DFT results

[r2SCAN with a full core hole] non-crystalline InGaZnO4 formed by cooling at 270 kelvin per picosecond, O atom (neighbours Ga at 1.84 Å (which has 4 O), In at 2.12 Å (4 O), In at 2.16 Å (5 O)), quenched structure 7, no defects, broadening of 1 eV, energy axis shifted so the ZnO peak matches experiment (remark: not checked against measurements; a learned potential made the glass): σ_peak (O K-edge absorption, 1st of 4 peaks) = 1.08 Mb, absolute height of the 2nd of 4 peaks in the oxygen K-edge absorption spectrum = 0.90 Mb, maximum cross-section of the 3rd of 4 peaks in the O K-edge absorption spectrum = 0.44 Mb, O K-edge absorption cross section at the 4th of 4 peaks = 0.40 Mb
[LAK with a full core hole on r2SCAN geometries] amorphous In-Zn-O with In:Zn = 1:2, O atom (neighbours Zn at 1.93 Å (which has 4 O), Zn at 1.96 Å (4 O), In at 2.22 Å (6 O), In at 2.32 Å (5 O)), quenched structure 1, no defects, broadening of 1 eV, energy axis shifted so the ZnO peak matches experiment (remark: not checked against measurements; a learned potential made the glass): σ_peak (O K-edge absorption, 1st of 4 peaks) = 1.05 Mb, absolute height of the 2nd of 4 peaks in the oxygen K-edge absorption spectrum = 0.76 Mb, maximum cross-section of the 3rd of 4 peaks in the O K-edge absorption spectrum = 0.59 Mb, O K-edge absorption cross section at the 4th of 4 peaks = 0.40 Mb
[r2SCAN with half a core hole] amorphous Ga-Zn-O with Ga:Zn = 1:1, O atom (neighbours Ga at 1.84 Å (which has 4 O), Ga at 1.87 Å (4 O), Zn at 1.95 Å (4 O)), quenched structure 2, no defects, broadening of 1 eV, energy axis shifted so the ZnO peak matches experiment (remark: not checked against measurements; a learned potential made the glass): σ_peak (O K-edge absorption, 1st of 3 peaks) = 1.09 Mb, absolute height of the 2nd of 3 peaks in the oxygen K-edge absorption spectrum = 1.11 Mb, maximum cross-section of the 3rd of 3 peaks in the O K-edge absorption spectrum = 1.12 Mb
[r2SCAN with a full core hole] amorphous In-Zn-O with In:Zn = 5:1, O atom (neighbours Zn at 2.03 Å (which has 4 O), In at 2.15 Å (5 O), In at 2.28 Å (5 O), In at 2.32 Å (5 O); 2.6 Å from the defect) at an O vacancy (charge +2; the missing O was bonded to 4 In and 1 Zn; nearest metals Zn at 2.2 Å, In at 2.5 Å, In at 2.6 Å, In at 2.7 Å and In at 2.8 Å), spectral broadening 1 eV, measured ZnO peak used as the energy calibration standard (remark: not checked against measurements; a learned potential made the glass): σ_peak (O K-edge absorption, 1st of 3 peaks) = 1.05 Mb, absolute height of the 2nd of 3 peaks in the oxygen K-edge absorption spectrum = 0.77 Mb, maximum cross-section of the 3rd of 3 peaks in the O K-edge absorption spectrum = 0.43 Mb
[LAK with a full core hole on r2SCAN geometries] amorphous In-Zn-O with In:Zn = 2:1, O atom (neighbours Zn at 2.01 Å (which has 4 O), In at 2.03 Å (4 O), In at 2.17 Å (6 O), In at 2.23 Å (6 O); 3.92 Å from the defect) at an O vacancy (charge +2; the missing O was bonded to 3 In and 1 Zn; nearest metals In at 2.3 Å, Zn at 2.4 Å, In at 2.7 Å, In at 2.8 Å and In at 3.0 Å), spectral broadening 1 eV, measured ZnO peak used as the energy calibration standard (remark: not checked against measurements; a learned potential made the glass; includes a lasting rearrangement of the glass): σ_peak (O K-edge absorption, 1st of 3 peaks) = 0.98 Mb, absolute height of the 2nd of 3 peaks in the oxygen K-edge absorption spectrum = 0.81 Mb, maximum cross-section of the 3rd of 3 peaks in the O K-edge absorption spectrum = 0.60 Mb
[LAK with a full core hole on r2SCAN geometries] a-Ga2O3, O atom (neighbours Ga at 1.87 Å (which has 4 O), Ga at 1.97 Å (5 O), Ga at 1.99 Å (5 O)), quenched structure 1, no defects, broadening of 1 eV, energy axis shifted so the ZnO peak matches experiment (remark: not checked against measurements; a learned potential made the glass): σ_peak (O K-edge absorption, 1st of 3 peaks) = 1.11 Mb, absolute height of the 2nd of 3 peaks in the oxygen K-edge absorption spectrum = 0.63 Mb, maximum cross-section of the 3rd of 3 peaks in the O K-edge absorption spectrum = 0.78 Mb
[r2SCAN with a full core hole] amorphous In-Ga-O with In:Ga = 1:5, O atom (neighbours Ga at 1.86 Å (which has 5 O), Ga at 1.89 Å (5 O), In at 2.11 Å (6 O)), quenched structure 4, no defects, broadening of 1 eV, energy axis shifted so the ZnO peak matches experiment (remark: not checked against measurements; a learned potential made the glass): σ_peak (O K-edge absorption, 1st of 3 peaks) = 1.21 Mb, absolute height of the 2nd of 3 peaks in the oxygen K-edge absorption spectrum = 0.98 Mb, maximum cross-section of the 3rd of 3 peaks in the O K-edge absorption spectrum = 0.38 Mb
[r2SCAN with half a core hole] amorphous mixed oxide of indium, gallium and zinc in the atomic proportions 2:1:2, O atom (neighbours Ga at 1.82 Å (which has 4 O), Zn at 2.01 Å (4 O), In at 2.28 Å (5 O), In at 2.46 Å (6 O); 3.28 Å from the defect) at an O vacancy (charge +2; the missing O was bonded to 3 In; nearest metals In at 2.3 Å, In at 2.4 Å, In at 2.5 Å, Zn at 3.2 Å and In at 3.4 Å), spectral broadening 1 eV, measured ZnO peak used as the energy calibration standard (remark: not checked against measurements; a learned potential made the glass; includes a lasting rearrangement of the glass): σ_peak (O K-edge absorption, 1st of 2 peaks) = 1.15 Mb, absolute height of the 2nd of 2 peaks in the oxygen K-edge absorption spectrum = 0.96 Mb
[r2SCAN with a full core hole] amorphous mixed oxide of indium, gallium and zinc in the atomic proportions 3:2:1, O atom (neighbours Ga at 2.01 Å (which has 5 O), In at 2.12 Å (5 O), In at 2.12 Å (5 O), Zn at 2.15 Å (5 O)), quenched structure 1, no defects, broadening of 1 eV, energy axis shifted so the ZnO peak matches experiment (remark: not checked against measurements; a learned potential made the glass): σ_peak (O K-edge absorption, 1st of 3 peaks) = 1.11 Mb, absolute height of the 2nd of 3 peaks in the oxygen K-edge absorption spectrum = 0.75 Mb, maximum cross-section of the 3rd of 3 peaks in the O K-edge absorption spectrum = 0.69 Mb
[r2SCAN with half a core hole] amorphous In-Ga-Zn oxide (In:Ga:Zn = 1:3:6), O atom (neighbours Ga at 1.83 Å (which has 4 O), Ga at 1.83 Å (4 O), Zn at 1.95 Å (4 O)), defect-free, quenched sample 5, 1 eV broadening, energy scale calibrated to ZnO's measured peak (remark: not checked against measurements; a learned potential made the glass): σ_peak (O K-edge absorption, 1st of 2 peaks) = 1.47 Mb, absolute height of the 2nd of 2 peaks in the oxygen K-edge absorption spectrum = 0.50 Mb
[LAK with a full core hole on r2SCAN geometries] amorphous Ga-Zn oxide (Ga:Zn = 5:1), O atom (neighbours Ga at 1.88 Å (which has 4 O), Ga at 1.89 Å (4 O), Ga at 1.91 Å (4 O)), defect-free, quenched sample 5, 1 eV broadening, energy scale calibrated to ZnO's measured peak (remark: not checked against measurements; a learned potential made the glass): σ_peak (O K-edge absorption, 1st of 3 peaks) = 1.59 Mb, absolute height of the 2nd of 3 peaks in the oxygen K-edge absorption spectrum = 0.82 Mb, maximum cross-section of the 3rd of 3 peaks in the O K-edge absorption spectrum = 0.34 Mb
[r2SCAN with half a core hole] amorphous mixed oxide of indium, gallium and zinc in the atomic proportions 1:4:1, O atom (neighbours Ga at 1.84 Å (which has 4 O), Zn at 1.88 Å (4 O), Ga at 1.93 Å (5 O)), quenched structure 4, no defects, broadening of 1 eV, energy axis shifted so the ZnO peak matches experiment (remark: not checked against measurements; a learned potential made the glass): σ_peak (O K-edge absorption, 1st of 4 peaks) = 0.89 Mb, absolute height of the 2nd of 4 peaks in the oxygen K-edge absorption spectrum = 1.22 Mb, maximum cross-section of the 3rd of 4 peaks in the O K-edge absorption spectrum = 0.85 Mb, O K-edge absorption cross section at the 4th of 4 peaks = 0.48 Mb
[LAK with a full core hole on r2SCAN geometries] a-In2O3, O atom (neighbours In at 2.01 Å (which has 6 O), In at 2.05 Å (6 O), In at 2.11 Å (6 O)), quenched structure 7, no defects, broadening of 1 eV, energy axis shifted so the ZnO peak matches experiment (remark: not checked against measurements; a learned potential made the glass): σ_peak (O K-edge absorption, 1st of 2 peaks) = 0.88 Mb, absolute height of the 2nd of 2 peaks in the oxygen K-edge absorption spectrum = 0.81 Mb
[r2SCAN with half a core hole] amorphous mixed oxide of indium, gallium and zinc in the atomic proportions 2:1:3, O atom (neighbours In at 2.03 Å (which has 6 O), In at 2.08 Å (5 O), In at 2.08 Å (6 O)), quenched structure 4, no defects, broadening of 1 eV, energy axis shifted so the ZnO peak matches experiment (remark: not checked against measurements; a learned potential made the glass): σ_peak (O K-edge absorption, 1st of 2 peaks) = 1.16 Mb, absolute height of the 2nd of 2 peaks in the oxygen K-edge absorption spectrum = 1.05 Mb